DFT results

HSE06 predicts that substitutional Na on the Si site (Na(Si)) in BaSi2 (P4_332, no. 212) (sublattice concentration 1/16) (remark: doubtful: it includes the strain energy of another functional's geometry) has a substitution energy of 1.26 eV.
r2SCAN gives substitutional Li on the Ti site (Li(Ti)) in alpha-Ti2O3 (sublattice concentration 1/16) an electronic DOS in a window of about ±0.4 eV centered on the Fermi energy of 0.402 states/eV per atom.
SOGGA gives Ba2Co2SiGe (Imma, no. 74) an electronic DOS in a window of about ±0.4 eV centered on the Fermi energy of 0.768 states/eV per atom.
PBEsol predicts that a neutral Ga-on-Pt antisite defect (Ga(Pt)) in Rh6PtGa (C2/m, no. 12) (32-atom host supercell, chemical potentials taken from the elemental phases) has a formation energy E_f of -1.31 eV.